Simulation summary

At the r²SCAN+rVV10 level, the reaction Mg-O + NH3 → Mg-NH2 + H-O of one molecule with one Mg-O bond in CaMgSi2O6 in the amorphous state (at one 1.96 Å bond picked as typical, with the attacked Mg bonded to 4 O, and the leaving O to 1 Si, 1 Mg and 1 Ca at angles of 104° and 127° to the bond, with the molecule beside it, before it reacts) (remark: a learned potential made the glass; other bonds change too) shows an interatomic distance from the attacked Mg center to the leaving-group O of 1.98 Å, a r(Mg_attacked–N_molecule) of 3.60 Å, a N–H distance (N from the molecule, H the transferred atom) of 1.02 Å and a distance between the leaving O and the transferred H of 2.43 Å.